DFT results

- Ga2SeS, sheet: PBE+D3(BJ) (remark: doubtful) ionization potential 5.93 eV
- InSe, 2D form: HSE06 hybrid DFT ionization potential 6.51 eV